Calculated properties

## 0.50 ML O/W(110) in the (2×1) phase (3-fold hollow sites), reaction RuCp2 → C10H9Ru* + H* (by C-H scission, with the H going to the surface's O; RuCp2 = bis(cyclopentadienyl)ruthenium), simulation cell cross-section 1.13 nm²
r2SCAN+rVV10 results
d$_{TS}$(H–O) of the bond formed in the reaction: 1.67 angstrom
d$_{TS}$(C–H) of the bond cleaved in the reaction: 1.64 angstrom
lower bound on ν$_{imag}$ of the transition state: 439 cm-1

## clean TiN(100) surface, reaction [CH3O]* + Mo(CO)6 → [CH3O]Mo(CO)5* + CO at a full inhibitor layer of trimethoxy(propyl)silane (bound by Si(nPr)(OMe)3 → SiC5H13O2* + CH3O*; 1.7 per nm²), simulation cell cross-section 1.78 nm²
rev-vdW-DF2//r2SCAN+rVV10 results
remark: not checked against measurements; an unconfirmed saddle
saddle-point energy relative to the isolated reactants: 0.80 eV
E$_a$ from the adsorbed state: 1.20 eV

## OH-terminated amorphous HfO$_2$ (6.7 OH nm⁻²), reaction Hf(NMe2)4 → HfC8H24N4(H)* (in which the surface's O-H bond parts, with what it took from the surface in brackets; Hf(NMe2)4 = tetrakis(dimethylamido)hafnium) at a full inhibitor layer of dichlorodimethylsilane (bound by SiMe2Cl2 + H* → SiC2H6Cl* + HCl; 3.3 per nm²), less one molecule per cell,, simulation cell cross-section 1.19 nm²
r2SCAN+rVV10 results
remark: not checked against measurements; a product has no bond to the surface, and might desorb; one patch of a glass that a learned potential made
final-state energy with products adsorbed, relative to reactants at infinite separation: -0.60 eV

## OH-terminated amorphous SiO$_2$ (4.1 OH nm⁻²), reaction O-[C10H23Si]* + Hf(NMe2)4 → O-Hf(NMe2)3* + [C10H23Si]NMe2 (Hf(NMe2)4 = tetrakis(dimethylamido)hafnium) at a full inhibitor layer of (dimethylamino)dimethyl(octyl)silane (bound by SiMe2(nOct)(NMe2) + H* → SiC10H23* + C2H7N; 2.8 per nm²), less one molecule per cell,, simulation cell cross-section 1.45 nm²
r2SCAN+rVV10 results
remark: an unconfirmed saddle; one patch of a glass that a learned potential made; the reference layer relaxed to a lower form; the slab has a lower form
Bader charge of the reacting O atom at the transition state: -1.68 e
Bader charge of the reacting Si atom at the transition state: 2.94 e
Bader charge of the reacting Hf atom at the transition state: 2.45 e
Bader charge of the reacting N atom at the transition state: -1.23 e

## pristine Ru(0001), reaction SiH2(NEt2)2 → SiH(NEt2)2* + H* (SiH2(NEt2)2 = bis(diethylamino)silane) at a full inhibitor layer of butanethiol (bound by BuSH → C4H9S* + ½ H2; 5.7 per nm²), 1.57 nm² surface unit cell, gas-phase pressure of 10 Pa
transition-state theory on rev-vdW-DF2//r2SCAN+rVV10 results
remark: not checked against measurements; a surface atom is drawn up, over an unknown barrier; from a constrained structure, not a true saddle; the final products' energy is unknown; the inhibitors move aside, over an unknown barrier; with estimated vibrations
log10(r$_{net}$ / s⁻¹) per site at 150 °C, competing reactions neglected: -71.2
log10(r$_{net}$ / s⁻¹) per site at 250 °C, competing reactions neglected: -58.2
log10(r$_{net}$ / s⁻¹) per site at 350 °C, competing reactions neglected: -49.4

## bare Cu(111), reaction Ru(tmm)(CO)3 → Ru(tmm)(CO)2* + CO* (Ru(tmm)(CO)3 = tricarbonyl(trimethylenemethane)ruthenium) at a full inhibitor layer of 1,3-dimethylimidazol-2-ylidene (bound by IMe → C5H7N2* + ½ H2; 3.4 per nm²), 1.48 nm² cell, gas at 10 Pa
transition-state theory on rev-vdW-DF2//r2SCAN+rVV10 results
remark: not checked against measurements; an unconfirmed saddle; with estimated vibrations
log10(r$_{net}$ / s⁻¹) per site at 150 °C, competing reactions neglected: -17.7
log10(r$_{net}$ / s⁻¹) per site at 250 °C, competing reactions neglected: -14.6

## a-Si$_3$N$_4$ slab terminated by NH$_2$ (4.3 nm⁻²) and NH (4.3 nm⁻²), reaction [C2H4S2]H* + Ru(EtCp)2 → [C2H4S2]Ru(EtCp)* + EtCpH (Ru(EtCp)2 = bis(ethylcyclopentadienyl)ruthenium) at a full inhibitor layer of 1,2-ethanedithiol (bound by ethanedithiol + NH2* → C2H5S2* + NH3; 3.4 per nm²), 1.16 nm² surface unit cell, gas-phase pressure of 10 Pa
transition-state theory on optB88-vdW//r2SCAN+rVV10 results
remark: not checked against measurements; its edge-sharing tetrahedra may be unusually reactive; one patch of a glass that a learned potential made; the reference layer relaxed to a lower form; the slab has a lower form; with estimated vibrations
log10(k$_{rev}$/s⁻¹) at 250 °C: 4.8
log10 of the rate coefficient for desorption of the gaseous product in s⁻¹ at 250 °C: 12.9
lg of the reactive collision probability at the surface at 250 °C: -10.6